compound & symmetry & functional & incompressibility [GPa] \\
\hline
marcasite-type OsP$_2$ & Pnnm, orthorhombic & DFT (LDA) & 235 \\